At the harmonic transition-state theory on rev-vdW-DF2 level, the dissociation of adsorbed CHCCHCO into adsorbed CCCHCO and H on Ru(10-11) (remark: this method missed its lab check on barriers) shows a log10 k_fwd (s⁻¹) at 200 °C of 4.4, a log10 k_fwd (s⁻¹) at 300 °C of 6.0, a log10 k_fwd (s⁻¹) at 400 °C of 7.2, a log10 of the reverse rate constant in s⁻¹ at 300 °C, per site at unit coverages of 6.1 and a log10 of the reactive sticking coefficient at 300 °C of 0.0. At the harmonic transition-state theory on optB88-vdW//rev-vdW-DF2 level, the dissociation of adsorbed NHNH into adsorbed NHN and H on Mo(321) (remark: the same calculation in rev-vdW-DF2 missed its lab check on barriers) shows a log10 k_fwd (s⁻¹) at 200 °C of 3.2, a log10 k_fwd (s⁻¹) at 300 °C of 5.0, a log10 k_fwd (s⁻¹) at 400 °C of 6.2, a log10 of the reverse rate constant in s⁻¹ at 300 °C, per site at unit coverages of -0.5 and a log10 of the reactive sticking coefficient at 300 °C of 0.0.